La$_{2}$NiS$_{2}$Sr (space group P$\bar{3}$m1)
functional: r2SCAN meta-GGA
mass per unit volume: 5.12 g/cc
crystal binding energy relative to isolated atoms: 4.99 eV atom⁻¹
DOS at the Fermi level: 0.187 per eV per atom

Cu$_{4}$STe$_{3}$ (space group I$\bar{4}$2m)
functional: r²SCAN+rVV10
mass per unit volume: 6.21 g/cc
formation energy with respect to competing phases: 24 meV/atom
crystal binding energy relative to isolated atoms: 3.49 eV atom⁻¹
DOS at the Fermi level: 0.68 per eV per atom

KBa23Co7O36(NO4) (space group C2)
functional: HSE06 hybrid DFT
mass per unit volume: 5.75 g/cc
formation energy with respect to competing phases: 16 meV/atom

BaTe$_{4}$Y$_{2}$ (space group I$\bar{4}$2d)
functional: r²SCAN+rVV10
mass per unit volume: 5.49 g/cc
formation energy with respect to competing phases: 109 meV/atom
crystal binding energy relative to isolated atoms: 4.73 eV atom⁻¹